Computed values

Formula & Symmetry & System & Theory & Result \\
\hline
Ti$_{2}$ZrHfO$_{8}$ & P$\bar{4}$m2 & - & DFT-PBEsol & a-axis length 3.475 Å; cell length c 10.26 Å; D$_{calc}$ 6.615 g/cc; avg. NN distance r$_{NN}$ 1.981 Å \\
rhombohedral rubidium germanium iodide & R3m & +3% biaxial strain parallel to (10$\bar{1}$0), zero out-of-plane strain & HSEsol & theoretical min. direct gap 0.920 eV \\